Q: What does TASK on r2SCAN+rVV10 geometries give for the Mo/o-Hf0.5Zr0.5O2/Mo stack in short circuit ((001)-oriented Pca2_1 film, (110)-oriented metal) (8 cation planes thick, ordered alloy, bcc Mo strained to fit the film, abrupt single-domain model, polarization counted from cubic fluorite, with Al in place of all the outermost cations and 1/2 O removed for each outermost cation at its top interface, at the top electrode) (remark: the same calculation in r2SCAN+rVV10 missed its lab check; includes any change in the interface's bonding)?
A: The change in the electron barrier on polarization switching (pointing away from the electrode minus toward it) is 1.91 eV.

Task: estimate the r2SCAN+rVV10 result for a wurtzite-phase Al0.75Sc0.25N (0001) layer between two grounded B-terminated TiB2 (0001) contacts (8 cation planes thick, ordered alloy with zigzag chains of the rarer cation, AlB2-type TiB2 strained to fit the film, abrupt single-domain model) (remark: this method missed its lab check; the electrode is strained by up to 6.8%; includes any change in the interface's bonding).
Answer: change in the electron barrier on polarization switching (pointing away from the electrode minus toward it) -1.32 eV, change in the electron barrier on polarization switching (pointing away from the electrode minus toward it, scaled to a thick film) -1.23 eV and effective screening length -0.046 Å

Q: What does RPBE on r2SCAN+rVV10 geometries give for a shorted capacitor of polar (Pca21) ZrO2 (001) between Ni-ended NiSi2(001) electrodes (8 cation planes thick, fluorite-type NiSi2 strained to fit the film, abrupt single-domain model, polarization counted from cubic fluorite) (remark: the same calculation in r2SCAN+rVV10 missed its lab check; the electrode is strained by up to 5.8%; includes any change in the interface's bonding)?
A: The change in the electron barrier on polarization switching (pointing away from the electrode minus toward it) is -0.14 eV.

Task: estimate the spin-polarized r2SCAN+rVV10 on geometries relaxed without spin result for a w-Al0.67Sc0.33N(0001) capacitor (V(001) electrodes, shorted, V = 0) (8 cation planes thick, ordered alloy with zigzag chains of the rarer cation, bcc V strained to fit the film, single domain) (remark: the same calculation in r2SCAN+rVV10 missed its lab check; the electrode is strained by up to 5.4%; an interface reacted; a band edge is near the Fermi level in r2SCAN+rVV10, so carriers may spill into the film; includes any change in the interface's bonding).
Answer: change in the electron barrier on polarization switching (pointing away from the electrode minus toward it) 0.82 eV

Task: estimate the r2SCAN+rVV10 result for the Ru/o-Hf0.5Zr0.5O2/Ru stack in short circuit ((111)-oriented Pca2_1 film, (0001)-oriented metal) (6 cation planes thick, ordered alloy, hcp Ru strained to fit the film, abrupt single-domain model, polarization counted from cubic fluorite, with 1 O removed for each outermost cation at its top interface, at the top electrode) (remark: this method missed its lab check; includes any change in the interface's bonding).
Answer: change in the electron barrier on polarization switching (pointing away from the electrode minus toward it) 0.13 eV, change in the electron barrier on polarization switching (pointing away from the electrode minus toward it, scaled to a thick film) 0.13 eV and effective screening length 0.017 Å

Task: estimate the LDA on r2SCAN+rVV10 geometries result for a shorted capacitor of wurtzite Al0.67Sc0.33N (0001) between Re(0001) electrodes (8 cation planes thick, ordered alloy with zigzag chains of the rarer cation, hcp Re strained to fit the film, abrupt single-domain model) (remark: the same calculation in r2SCAN+rVV10 missed its lab check; includes any change in the interface's bonding).
Answer: change in the electron barrier on polarization switching (pointing away from the electrode minus toward it) -0.11 eV

Task: estimate the PBEsol with a finer k-mesh on r2SCAN+rVV10 geometries result for a shorted capacitor of wurtzite Al0.67Sc0.33N (0001) between Ti-ended TiN(111) electrodes (8 cation planes thick, ordered alloy with zigzag chains of the rarer cation, rock-salt TiN strained to fit the film, abrupt single-domain model, with 1/3 N removed for each outermost cation at its top interface, at the bottom electrode) (remark: the same calculation in r2SCAN+rVV10 missed its lab check; the electrode is strained by up to 5.6%; a band edge may be pinned at the Fermi level; includes any change in the interface's bonding).
Answer: change in the electron barrier on polarization switching (pointing away from the electrode minus toward it) -1.09 eV

Q: What does LDA on r2SCAN+rVV10 geometries give for a zero-bias junction of w-AlN(0001) with O-terminated IrO2(100) on both sides (8 cation planes thick, rutile IrO2 strained to fit the film, single domain) (remark: the same calculation in r2SCAN+rVV10 missed its lab check; an electrode reconstructed; an interface reacted; includes any change in the interface's bonding)?
A: The change in the electron barrier on polarization switching (pointing away from the electrode minus toward it) is 0.24 eV.

Q: What does TASK on r2SCAN+rVV10 geometries give for a short-circuited Al(001)/KNbO3(001)/Al(001) capacitor with a tetragonal P4mm film (16 cation planes thick, ending in NbO2 below and KO above, fcc Al strained to fit the film, abrupt single-domain model, at the top electrode) (remark: the same calculation in r2SCAN+rVV10 missed its lab check; an electrode reconstructed; sensitive to the k-mesh; carriers spilled into the film in r2SCAN+rVV10, so barriers and fields reflect a pinned band edge, not the interface; includes any change in the interface's bonding)?
A: The change in the electron barrier on polarization switching (pointing away from the electrode minus toward it) is 0.35 eV.

Task: estimate the TASK on r2SCAN+rVV10 geometries result for a (001)-oriented ferroelectric PbTiO3 film (P4mm) sandwiched between short-circuited iridium-terminated IrAl(001) electrodes (16 cation planes thick, ending in TiO2 below and PbO above, CsCl-type IrAl strained to fit the film, abrupt single-domain model, at the bottom electrode) (remark: the same calculation in r2SCAN+rVV10 missed its lab check; the electrode is strained by up to 8.3%; carriers spilled into the film in r2SCAN+rVV10, so barriers and fields reflect a pinned band edge, not the interface; includes any change in the interface's bonding).
Answer: change in the electron barrier on polarization switching (pointing away from the electrode minus toward it) 1.19 eV

Task: estimate the PBEsol on r2SCAN+rVV10 geometries result for a short-circuited Al(001)/PbZr0.5Ti0.5O3(001)/Al(001) capacitor with a tetragonal P4mm film (17 cation planes thick, ending in PbO, ordered alloy, fcc Al strained to fit the film, abrupt single-domain model) (remark: the same calculation in r2SCAN+rVV10 missed its lab check; an electrode reconstructed; includes any change in the interface's bonding).
Answer: change in the electron barrier on polarization switching (pointing away from the electrode minus toward it) 0.63 eV

Q: What does LDA on r2SCAN+rVV10 geometries give for a shorted capacitor of wurtzite Al0.67Sc0.33N (0001) between RuO2-ended SrRuO3(001) electrodes (8 cation planes thick, ordered alloy with zigzag chains of the rarer cation, cubic perovskite SrRuO3 strained to fit the film, single domain) (remark: the same calculation in r2SCAN+rVV10 missed its lab check; the electrode is strained by up to 6.2%; an electrode reconstructed; an interface reacted; a band edge is near the Fermi level in r2SCAN+rVV10, so carriers may spill into the film; includes any change in the interface's bonding)?
A: The change in the electron barrier on polarization switching (pointing away from the electrode minus toward it) is 1.22 eV.

Task: estimate the r2SCAN+rVV10 result for a shorted PbTiO3 FeCAP (P4mm phase, (001) orientation) with RuO2-terminated SrRuO3(001) on both sides (17 cation planes thick, ending in PbO, cubic perovskite SrRuO3 strained to fit the film, abrupt single-domain model) (remark: this method missed its lab check; a band edge is near the Fermi level in r2SCAN+rVV10, so carriers may spill into the film; includes any change in the interface's bonding).
Answer: change in the electron barrier on polarization switching (pointing away from the electrode minus toward it) 1.32 eV, change in the electron barrier on polarization switching (pointing away from the electrode minus toward it, scaled to a thick film) 1.79 eV and effective screening length 0.086 Å

Q: What does PBEsol on r2SCAN+rVV10 geometries give for a zero-bias junction of w-AlN(0001) with Ti-terminated TiN(111) on both sides (12 cation planes thick, rock-salt TiN strained to fit the film, abrupt single-domain model) (remark: the same calculation in r2SCAN+rVV10 missed its lab check; sensitive to spin; includes any change in the interface's bonding)?
A: The change in the electron barrier on polarization switching (pointing away from the electrode minus toward it) is -0.27 eV.

Q: What does spin-polarized r2SCAN+rVV10 on geometries relaxed without spin give for a shorted capacitor of wurtzite Al0.67Sc0.33N (0001) between Pt(111) electrodes (8 cation planes thick, ordered alloy with zigzag chains of the rarer cation, fcc Pt strained to fit the film, abrupt single-domain model, with Si in place of all the outermost cations at its top interface, at the bottom electrode) (remark: the same calculation in r2SCAN+rVV10 missed its lab check; an electrode reconstructed; includes any change in the interface's bonding)?
A: The change in the electron barrier on polarization switching (pointing away from the electrode minus toward it) is -0.40 eV.

Q: What does PBEsol on r2SCAN+rVV10 geometries give for a (001)-oriented ferroelectric BaTiO3 film (P4mm) sandwiched between short-circuited ruthenium-terminated RuAl(001) electrodes (16 cation planes thick, ending in TiO2 below and BaO above, CsCl-type RuAl strained to fit the film, abrupt single-domain model, at the bottom electrode) (remark: the same calculation in r2SCAN+rVV10 missed its lab check; the electrode is strained by up to 5.9%; carriers spilled into the film in r2SCAN+rVV10, so barriers and fields reflect a pinned band edge, not the interface; includes any change in the interface's bonding)?
A: The change in the electron barrier on polarization switching (pointing away from the electrode minus toward it) is 0.54 eV.

Task: estimate the RPBE on r2SCAN+rVV10 geometries result for a shorted capacitor of wurtzite Al0.67Sc0.33N (0001) on Pt(111) and under Ti-ended TiN(111) (8 cation planes thick, ordered alloy with zigzag chains of the rarer cation, fcc Pt and rock-salt TiN strained to fit the film, abrupt single-domain model, at the top electrode) (remark: the same calculation in r2SCAN+rVV10 missed its lab check; the top electrode is strained by up to 5.6%; includes any change in the interface's bonding).
Answer: change in the electron barrier on polarization switching (pointing away from the electrode minus toward it) -0.94 eV

Task: estimate the LDA on r2SCAN+rVV10 geometries result for a shorted metal-ferroelectric-metal structure of Pca2_1 Hf0.5Zr0.5O2(001) with Ti-terminated TiN(111) as top and bottom electrodes (10 cation planes thick, ordered alloy, rock-salt TiN strained to fit the film, abrupt single-domain model, polarization counted from cubic fluorite) (remark: the same calculation in r2SCAN+rVV10 missed its lab check; includes any change in the interface's bonding).
Answer: change in the electron barrier on polarization switching (pointing away from the electrode minus toward it) 0.26 eV

Q: What does PBEsol on r2SCAN+rVV10 geometries give for a shorted capacitor of polar (Pca21) HfO2 (001) between C-ended TaC(111) electrodes (8 cation planes thick, rock-salt TaC strained to fit the film, single domain, polarization counted from cubic fluorite) (remark: the same calculation in r2SCAN+rVV10 missed its lab check; an electrode reconstructed; an interface reacted; includes any change in the interface's bonding)?
A: The change in the electron barrier on polarization switching (pointing away from the electrode minus toward it) is -0.41 eV.

Q: What does RPBE on r2SCAN+rVV10 geometries give for the short-circuited VN/o-Hf0.5Zr0.5O2/VN heterostructure (polar Pca2_1 phase, V-terminated electrodes, all layers (111)-oriented) (6 cation planes thick, ordered alloy, rock-salt VN strained to fit the film, abrupt single-domain model, polarization counted from cubic fluorite) (remark: the same calculation in r2SCAN+rVV10 missed its lab check; the electrode is strained by up to 6.9%; an electrode reconstructed; includes any change in the interface's bonding)?
A: The change in the electron barrier on polarization switching (pointing away from the electrode minus toward it) is 0.09 eV.

Q: What does LDA on r2SCAN+rVV10 geometries give for a shorted capacitor of tetragonal (P4mm) BaTiO3 (001) between SrO-ended SrRuO3(001) electrodes (25 cation planes thick, ending in TiO2, cubic perovskite SrRuO3 strained to fit the film, abrupt single-domain model) (remark: the same calculation in r2SCAN+rVV10 missed its lab check; a band edge is near the Fermi level in r2SCAN+rVV10, so carriers may spill into the film; includes any change in the interface's bonding)?
A: The change in the electron barrier on polarization switching (pointing away from the electrode minus toward it) is 0.80 eV.

Task: estimate the LDA on r2SCAN+rVV10 geometries result for a shorted capacitor of polar (Pca21) ZrO2 (001) between VO2-ended SrVO3(001) electrodes (8 cation planes thick, cubic perovskite SrVO3 strained to fit the film, abrupt single-domain model, polarization counted from cubic fluorite) (remark: the same calculation in r2SCAN+rVV10 missed its lab check; the electrode is strained by up to 6.3%; an electrode reconstructed; sensitive to spin; includes any change in the interface's bonding).
Answer: change in the electron barrier on polarization switching (pointing away from the electrode minus toward it) -1.07 eV

Task: estimate the TASK on r2SCAN+rVV10 geometries result for a shorted capacitor of wurtzite AlN (0001) between B-ended ZrB2(0001) electrodes (8 cation planes thick, AlB2-type ZrB2 strained to fit the film, abrupt single-domain model) (remark: the same calculation in r2SCAN+rVV10 missed its lab check; includes any change in the interface's bonding).
Answer: change in the electron barrier on polarization switching (pointing away from the electrode minus toward it) -1.54 eV

Task: estimate the PBEsol on r2SCAN+rVV10 geometries result for a shorted metal-ferroelectric-metal structure of Pca2_1 HfO2(001) with Ti-terminated TiN(111) as top and bottom electrodes (8 cation planes thick, rock-salt TiN strained to fit the film, abrupt single-domain model, polarization counted from cubic fluorite) (remark: the same calculation in r2SCAN+rVV10 missed its lab check; includes any change in the interface's bonding).
Answer: change in the electron barrier on polarization switching (pointing away from the electrode minus toward it) -0.01 eV

Task: estimate the RPBE on r2SCAN+rVV10 geometries result for a shorted capacitor of wurtzite Al0.67Sc0.33N (0001) on Pt(111) and under Al(111) (8 cation planes thick, ordered alloy with zigzag chains of the rarer cation, fcc Pt and fcc Al strained to fit the film, abrupt single-domain model, at the bottom electrode) (remark: the same calculation in r2SCAN+rVV10 missed its lab check; an electrode reconstructed; includes any change in the interface's bonding).
Answer: change in the electron barrier on polarization switching (pointing away from the electrode minus toward it) -0.51 eV

Task: estimate the LDA on r2SCAN+rVV10 geometries result for a shorted capacitor of tetragonal (P4mm) PbTiO3 (001) between Pt(001) electrodes (17 cation planes thick, ending in TiO2, at -2% biaxial strain, fcc Pt strained to fit the film, abrupt single-domain model) (remark: the same calculation in r2SCAN+rVV10 missed its lab check; includes any change in the interface's bonding).
Answer: change in the electron barrier on polarization switching (pointing away from the electrode minus toward it) -0.24 eV

Q: What does PBEsol with a finer k-mesh on r2SCAN+rVV10 geometries give for a wurtzite-phase Al0.67Sc0.33N (0001) layer between two grounded B-terminated ZrB2 (0001) contacts (8 cation planes thick, ordered alloy with zigzag chains of the rarer cation, AlB2-type ZrB2 strained to fit the film, abrupt single-domain model) (remark: the same calculation in r2SCAN+rVV10 missed its lab check; includes any change in the interface's bonding)?
A: The change in the electron barrier on polarization switching (pointing away from the electrode minus toward it) is -0.94 eV.

Task: estimate the LDA on r2SCAN+rVV10 geometries result for a w-GaN(0001) capacitor (Pt(111) electrodes, shorted, V = 0) (8 cation planes thick, fcc Pt strained to fit the film, abrupt single-domain model) (remark: the same calculation in r2SCAN+rVV10 missed its lab check; includes any change in the interface's bonding).
Answer: change in the electron barrier on polarization switching (pointing away from the electrode minus toward it) -0.06 eV

Task: estimate the PBEsol on r2SCAN+rVV10 geometries result for a shorted capacitor of polar (Pca21) ZrO2 (111) between Si-ended CoSi2(111) electrodes (6 cation planes thick, fluorite-type CoSi2 strained to fit the film, abrupt single-domain model, polarization counted from cubic fluorite) (remark: the same calculation in r2SCAN+rVV10 missed its lab check; includes any change in the interface's bonding).
Answer: change in the electron barrier on polarization switching (pointing away from the electrode minus toward it) -0.10 eV

Q: What does spin-polarized r2SCAN+rVV10 on geometries relaxed without spin give for a short-circuited LaNiO3(001)/Hf0.5Zr0.5O2(001)/LaNiO3(001) capacitor with a polar Pca2_1 film and LaO-terminated electrodes (8 cation planes thick, ordered alloy, cubic perovskite LaNiO3 strained to fit the film, abrupt single-domain model, polarization counted from cubic fluorite) (remark: the same calculation in r2SCAN+rVV10 missed its lab check; the electrode is strained by up to 6.2%; an electrode reconstructed; includes any change in the interface's bonding)?
A: The change in the electron barrier on polarization switching (pointing away from the electrode minus toward it) is 0.31 eV.

Task: estimate the PBEsol with a finer k-mesh on r2SCAN+rVV10 geometries result for a short-circuited Ir(001)/BaTiO3(001)/Ir(001) capacitor with a tetragonal P4mm film (17 cation planes thick, ending in TiO2, fcc Ir strained to fit the film, abrupt single-domain model) (remark: the same calculation in r2SCAN+rVV10 missed its lab check; carriers spilled into the film in r2SCAN+rVV10, so barriers and fields reflect a pinned band edge, not the interface; includes any change in the interface's bonding).
Answer: change in the electron barrier on polarization switching (pointing away from the electrode minus toward it) 0.48 eV

Q: What does RPBE on r2SCAN+rVV10 geometries give for a (001)-oriented ferroelectric BaTiO3 film (P4mm) sandwiched between short-circuited rhodium-terminated RhAl(001) electrodes (17 cation planes thick, ending in BaO, CsCl-type RhAl strained to fit the film, abrupt single-domain model) (remark: the same calculation in r2SCAN+rVV10 missed its lab check; the electrode is strained by up to 5.7%; includes any change in the interface's bonding)?
A: The change in the electron barrier on polarization switching (pointing away from the electrode minus toward it) is -0.06 eV.